Calculated properties

Within transition-state theory on r²SCAN+rVV10, the reaction [C2H3O2]* + MoO2(acac)2 → acac* + [C2H3O2]MoO2(acac) (MoO2(acac)2 = bis(acetylacetonato)dioxomolybdenum) at a full inhibitor layer of acetic acid (bound by AcOH + NH2* → C2H3O2* + NH3; 4.3 per nm²) on NH2/NH-terminated amorphous Si3N4 (4.3 NH2/nm², 4.3 NH/nm²) (1.16 nm² slab cell, gas phase at 10 Pa) (remark: not checked against measurements; a higher saddle may lie on the way; from a constrained structure, not a true saddle; its edge-sharing tetrahedra may be unusually reactive; one patch of a glass that a learned potential made; the slab has a lower form; with estimated vibrations) is found to have a log10 of the frequency factor for reaction of the adsorbed molecule in s⁻¹ at 250 °C of 10.4 and a log10(k/s⁻¹) from the adsorbed state at 250 °C of -18.1.
The reaction O-[C5H15N2Si]* + Hf(NMe2)4 → O-Hf(NMe2)3* + [C5H15N2Si]NMe2 (Hf(NMe2)4 = tetrakis(dimethylamido)hafnium) at a full inhibitor layer of tris(dimethylamino)(methyl)silane (bound by SiMe(NMe2)3 + H* → SiC5H15N2* + C2H7N; 1.4 per nm²), less one molecule per cell, on amorphous SiO2 with 4.1 OH per nm² (1.45 nm² cell, gas at 10 Pa) was studied in transition-state theory on r²SCAN+rVV10 (remark: not checked against measurements; one patch of a glass that a learned potential made; the slab has a lower form; with estimated vibrations), where its log10 of the frequency factor for reaction of the adsorbed molecule in s⁻¹ at 250 °C equals 9.9 and its log10(k/s⁻¹) from the adsorbed state at 250 °C equals -7.3.
The reaction MoCl5 → MoCl5* (between the inhibitors) at a full inhibitor layer of 1-hexene (bound by BuCHCH2 → C6H11* + ½ H2; 3.4 per nm²) on clean W(110) surface (1.48 nm² slab cell, gas phase at 10 Pa) was studied in transition-state theory on r²SCAN+rVV10 (remark: not checked against measurements; from a constrained structure, not a true saddle; the adsorbed precursor is ionized, so this holds only at about one per cell; the inhibitors move aside, over an unknown barrier; the top may be a constrained point on the way into the layer; with estimated vibrations), where its log10 of the frequency factor for reaction of the adsorbed molecule in s⁻¹ at 400 °C equals 12.2 and its log10(k/s⁻¹) from the adsorbed state at 400 °C equals 6.4.
Within transition-state theory on r²SCAN+rVV10, the reaction RuO4 → RuO4* (between the inhibitors) at a full inhibitor layer of CF3COOH (bound by CF3COOH → C2O2F3* + ½ H2; 6.3 per nm²) on clean Ru(0001) surface (1.57 nm² slab cell, gas phase at 10 Pa) (remark: not checked against measurements; from a constrained structure, not a true saddle; the inhibitors move aside, over an unknown barrier; the top may be a constrained point on the way into the layer; with estimated vibrations) is found to have a log10 of the frequency factor for reaction of the adsorbed molecule in s⁻¹ at 250 °C of 12.1 and a log10(k/s⁻¹) from the adsorbed state at 250 °C of -13.1.
Within transition-state theory on r²SCAN+rVV10, the reaction Ru(PhEt)(Et-chd) → Ru(PhEt)* + Et-chd* (Ru(PhEt)(Et-chd) = (1-ethyl-1,4-cyclohexadiene)(ethylbenzene)ruthenium) at a full inhibitor layer of trimethoxy(propyl)silane (bound by Si(nPr)(OMe)3 → SiC5H13O2* + CH3O*; 1.7 per nm²) on pristine (100) surface of TiN (1.78 nm² slab cell, gas phase at 10 Pa) (remark: not checked against measurements; from a constrained structure, not a true saddle; its electronic state is in doubt; with estimated vibrations) is found to have a log10 of the frequency factor for reaction of the adsorbed molecule in s⁻¹ at 250 °C of 13.9 and a log10(k/s⁻¹) from the adsorbed state at 250 °C of -26.9.